Calculated properties

CuWO3 (P-62m) was studied in r²SCAN, where its ρ equals 7.98 g/cm^3, its energy relative to competing phases equals 261 meV per atom, its cohesive energy of the solid equals 5.67 eV per atom and its DOS at E_F equals 0.20 per eV per atom.
Within r²SCAN, Co2NiCuBe3 (I4mm) is found to have a ρ of 6.82 g/cm^3, an energy relative to competing phases of 60 meV per atom, a cohesive energy of the solid of 4.40 eV per atom and a DOS at E_F of 0.38 per eV per atom.
Within r²SCAN, LiNbO3-type ZnSnO3 (R3c) is found to have a ρ of 6.86 g/cm^3, an energy relative to competing phases of 32 meV per atom and a cohesive energy of the solid of 4.39 eV per atom.
Within r2SCAN+U, CuB2O4 (P-1) is found to have a ρ of 4.45 g/cm^3 and an energy relative to competing phases of 79 meV per atom. Measurements on CuB2O4 (I-42d) find a density of 3.859 g/cm³ (298 K).
Cd2CuO3 (P21/c) was studied in r2SCAN+U, where its ρ equals 7.82 g/cm^3 and its energy relative to competing phases equals 88 meV per atom.
Within r2SCAN+rVV10, CdGeAs2 (P-4m2) is found to have a ρ of 5.55 g/cm^3, an energy relative to competing phases of 72 meV per atom, a cohesive energy of the solid of 2.94 eV per atom and a DOS at E_F of 0.09 per eV per atom. Experiment gives CdGeAs2 (chalcopyrite, I-42d) a density of 5.6 g/cm³ (pycnometric).
Within r2SCAN+rVV10, In2FeSe3S (P1) is found to have a ρ of 5.24 g/cm^3, an energy relative to competing phases of 12 meV per atom, a cohesive energy of the solid of 3.68 eV per atom and a DOS at E_F of 0.04 per eV per atom.
Within r²SCAN, RhCu2SrN3 (Pmm2) is found to have a ρ of 5.68 g/cm^3, an energy relative to competing phases of 225 meV per atom, a cohesive energy of the solid of 4.26 eV per atom and a DOS at E_F of 0.33 per eV per atom.
Within r²SCAN, CrNi2S4 (Imma) is found to have a ρ of 4.43 g/cm^3, an energy relative to competing phases of 20 meV per atom, a cohesive energy of the solid of 4.19 eV per atom and a DOS at E_F of 0.36 per eV per atom.
CoMg2Se3 (P-3m1) was studied in r2SCAN+rVV10, where its ρ equals 5.10 g/cm^3, its energy relative to competing phases equals 34 meV per atom, its cohesive energy of the solid equals 3.84 eV per atom and its DOS at E_F equals 0.15 per eV per atom.
Within r²SCAN, Mg3YAsP2 (P63mc) is found to have a ρ of 3.12 g/cm^3, an energy relative to competing phases of 46 meV per atom and a cohesive energy of the solid of 3.77 eV per atom.
Within r2SCAN+U, Mn2Li5O8 (Pm) is found to have a ρ of 2.70 g/cm^3 and a DOS at E_F of 0.45 per eV per atom.
Ta2ON2 (R-3m) was studied in r²SCAN, where its ρ equals 11.47 g/cm^3, its energy relative to competing phases equals 314 meV per atom, its cohesive energy of the solid equals 7.20 eV per atom and its DOS at E_F equals 0.36 per eV per atom.
Nb3N (P6322) was studied in r²SCAN, where its ρ equals 8.10 g/cm^3, its energy relative to competing phases equals 62 meV per atom, its cohesive energy of the solid equals 6.75 eV per atom and its DOS at E_F equals 0.71 per eV per atom.
Within r2SCAN+rVV10, Nb2TaTe5 (C2/m) is found to have a ρ of 7.74 g/cm^3, an energy relative to competing phases of 23 meV per atom, a cohesive energy of the solid of 4.79 eV per atom and a DOS at E_F of 0.48 per eV per atom.
Within r²SCAN, ZnO (P63/mmc) is found to have a ρ of 6.91 g/cm^3, an energy relative to competing phases of 150 meV per atom and a cohesive energy of the solid of 3.64 eV per atom. Measurements on ZnO (P63mc) find a cohesive energy of 728.18 kJ/mol (standard enthalpy of atomisation at 298 K). Measurements on ZnO (phase not stated) find a density of 5606 kg/m³, or 5.606 g/cm³ (hexagonal).